Computed values

Crystal  Symmetry  System  Functional  Calculated electronic band gap [eV]
CdHgBr4  P-4m2  +2% biaxial strain in the (001) plane, other dimensions held  PBE+D3  1.69
Al1 In4 N6 Sc1  P3m1, #156  under an applied pressure of 10 GPa  DFT-r2SCAN  1.24